Computed values

r2SCAN with spin–orbit coupling gives AlCl3 (space group R-3, no. 148) a valence spin splitting of 0.00 meV, a valence spin splitting coefficient α of 0.00 eV Å, a conduction spin splitting of 0.00 meV and a conduction spin splitting coefficient α of 0.00 eV Å.